Task: estimate the DFT (PBE) result for As on the S site (As$_\text{S}$) (site 3 of 3) in trigonal MoTaS$_3$Se [No. 156] (16.7% As) (remark: doubtful: the average over energy may be far from the value at the Fermi level itself, and can even change the other way).
Answer: N(E) within ~0.4 eV of E$_F$ 0.375 states/eV per atom